With PBEsol ΔSCF on r2SCAN+rVV10 geometries, we obtain for a Br atom (bonded to 2 Ir of the surface; one of 2 alike) of reacted SiBr4 (split into Br2Si (on Ir) and 2 × Br (on Ir)) on clean Ir(111) (0.98 nm⁻² coverage) (remark: not checked against measurements; other products may be lower) a Br 3d5/2 core-electron binding energy shift (ΔCEBE) relative to Br bound to Si in an isolated SiBr₄ molecule once the adsorbate-free substrate's work function is added of -2.18 eV.
Calculations on a Br atom (bonded to Al, and to 2 Cu of the surface) of intact adsorbed AlBr3 on bare Cu(111) (coverage 1.14 per nm²) with PBEsol ΔSCF on r2SCAN+rVV10 geometries (remark: not checked against measurements) yield a Br 3d5/2 core-electron binding energy shift (ΔCEBE) relative to Br bound to Al in an isolated AlBr₃ molecule once the adsorbate-free substrate's work function is added of -2.51 eV.
Calculations on a Br atom (bonded to Hf, and to Ru of the surface; one of 2 alike) of intact adsorbed HfBr4 on bare Ru(0001) (coverage 0.99 per nm²) with r2SCAN ΔSCF on r2SCAN+rVV10 geometries (remark: not checked against measurements) yield a Br 3d5/2 core-electron binding energy shift (ΔCEBE) relative to Br bound to Hf in an isolated HfBr₄ molecule once the adsorbate-free substrate's work function is added of -1.86 eV, an initial-state term of ΔE_B(Br 3d5/2) relative to Br attached to Hf in HfBr₄ gas, after adding the work function Φ of the adsorbate-free surface of 0.56 eV and a final-state term of ΔBE(Br 3d5/2) vs. Br bonded to Hf in gas-phase HfBr₄, after adding the work function Φ of the adsorbate-free surface of -2.42 eV.
Calculations on a Br atom (bonded to Si and Co of the surface) of adsorbed atomic Br on Si-terminated bare CoSi₂(111) surface (outermost trilayer Si-Co-Si) (0.91 nm⁻² coverage) with r2SCAN ΔSCF on r2SCAN+rVV10 geometries (remark: not checked against measurements) yield a Br 3d5/2 core-electron binding energy shift (ΔCEBE) relative to Br bound to H in an isolated HBr molecule once the adsorbate-free substrate's work function is added of -3.10 eV, an initial-state term of ΔE_B(Br 3d5/2) relative to Br attached to H in HBr gas, after adding the work function Φ of the adsorbate-free surface of 0.85 eV and a final-state term of ΔBE(Br 3d5/2) vs. Br bonded to H in gas-phase HBr, after adding the work function Φ of the adsorbate-free surface of -3.95 eV.
Calculations on a Br atom (no bond to the surface; accepting 2 H bonds from N) of reacted HBr (split into Br (with no bond to the surface) and H (on N)) on Si(100)-(2×1) slab with one NH₂ at the same end of every dimer in a row and one H at the opposite end (0.85 nm⁻² coverage) with PBEsol ΔSCF on r2SCAN+rVV10 geometries (remark: not checked against measurements; other products may be lower) yield a Br 3d5/2 BE shift (reference: Br attached to H in HBr vapor) of -5.77 eV.
With PBEsol ΔSCF on r2SCAN+rVV10 geometries, we obtain for a Br atom (bonded to Zr; accepting 2 H bonds from O; one of 4 alike) of intact adsorbed ZrBr4 on hydroxylated α-Al2O3(0001), with 15.3 bridging OH per nm² (coverage 0.73 per nm²) (remark: not checked against measurements) a Br 3d5/2 BE shift (reference: Br attached to Zr in ZrBr₄ vapor) of -3.60 eV.
With PBEsol ΔSCF on r2SCAN+rVV10 geometries, we obtain for a Br atom (bonded to Hf; accepting an H bond from O; one of 3 alike) of intact adsorbed HfBr4 on a-HfO₂ with OH coverage of 6.7 nm⁻² (0.84 nm⁻² coverage) (remark: not checked against measurements; one small patch, and a learned potential made the glass) a Br 3d5/2 BE shift (reference: Br attached to Hf in HfBr₄ vapor) of -2.95 eV.
Calculations on a Br atom (bonded to Hf; accepting an H bond from O; one of 4 alike) of intact adsorbed HfBr4 on α-cristobalite SiO₂(101) with OSiMe3 and OH coverages of 2.4 and 2.4 nm⁻² (0.61 nm⁻² coverage) with PBEsol ΔSCF on r2SCAN+rVV10 geometries (remark: not checked against measurements; one of several forms of this termination) yield a Br 3d5/2 BE shift (reference: Br attached to Hf in HfBr₄ vapor) of -1.88 eV.
With HSE06 ΔSCF on r2SCAN+rVV10 geometries, we obtain for a Br atom (bonded to Ti of the surface; accepting an H bond from O) of reacted HBr (split into Br (on Ti) and H (on O)) on bare (101) surface of anatase TiO₂ (0.86 nm⁻² coverage) (remark: not checked against measurements; other products may be lower) a Br 3d5/2 BE shift (reference: Br attached to H in HBr vapor) of -3.73 eV.
Calculations on a Br atom (bonded to H, and to Rh of the surface) of intact adsorbed HBr on clean Rh(111) (1.01 nm⁻² coverage) with r2SCAN ΔSCF on r2SCAN+rVV10 geometries (remark: not checked against measurements; at best metastable, as a reacted form is lower) yield a Br 3d5/2 core-electron binding energy shift (ΔCEBE) relative to Br bound to H in an isolated HBr molecule once the adsorbate-free substrate's work function is added of -1.67 eV, an initial-state term of ΔE_B(Br 3d5/2) relative to Br attached to H in HBr gas, after adding the work function Φ of the adsorbate-free surface of 1.84 eV and a final-state term of ΔBE(Br 3d5/2) vs. Br bonded to H in gas-phase HBr, after adding the work function Φ of the adsorbate-free surface of -3.51 eV.
With PBEsol ΔSCF on r2SCAN+rVV10 geometries, we obtain for a Br atom (bonded to H, and to 2 Mo of the surface) of intact adsorbed HBr on clean Mo(110) (0.89 nm⁻² coverage) (remark: not checked against measurements; at best metastable, as a reacted form is lower) a Br 3d5/2 core-electron binding energy shift (ΔCEBE) relative to Br bound to H in an isolated HBr molecule once the adsorbate-free substrate's work function is added of -1.66 eV.
With r2SCAN ΔSCF on r2SCAN+rVV10 geometries, we obtain for a Br atom (bonded to Al and 2 Ni of the surface) of reacted HBr (split into Br (on Al and Ni) and H (on Ni)) on clean NiAl(110) surface (1.08 nm⁻² coverage) (remark: not checked against measurements; other products may be lower) a Br 3d5/2 core-electron binding energy shift (ΔCEBE) relative to Br bound to H in an isolated HBr molecule once the adsorbate-free substrate's work function is added of -3.31 eV, an initial-state term of ΔE_B(Br 3d5/2) relative to Br attached to H in HBr gas, after adding the work function Φ of the adsorbate-free surface of 0.76 eV and a final-state term of ΔBE(Br 3d5/2) vs. Br bonded to H in gas-phase HBr, after adding the work function Φ of the adsorbate-free surface of -4.07 eV.